## BN (F-43m), S on N's site next to interstitial H, charge +1, spin 1/2, about Cs symmetry
DD-PBE0 on HSE06 geometries results
remark: this charge is never the stable one
total spin population on the B atoms: 0.56 electrons
total spin population on the H atoms: 0.14 electrons
total spin population on the N atoms: 0.27 electrons
total spin population on the S atoms: 0.04 electrons

## rock-salt magnesium oxide, substitutional B on the Mg site complexed with substitutional Ti on the Mg site, charge -1, spin 1, about Cs symmetry
PBEsol on HSE06 geometries results
total spin population on the B atoms: 0.44 electrons
total spin population on the Mg atoms: 0.08 electrons
total spin population on the O atoms: 0.35 electrons
total spin population on the Ti atoms: 1.13 electrons